Task: estimate the rev-vdW-DF2 result for WHCl4(ads) → WCl4(ads) + H(ads) on the W(110) surface.
Answer: W-H distance in the transition state (breaking bond) 2.42 Å, magnitude of the transition state's imaginary frequency (rigid slab) 688 cm-1, net Bader charge on the adsorbate in the transition state -1.47 e and zero-point correction to the forward barrier -0.08 eV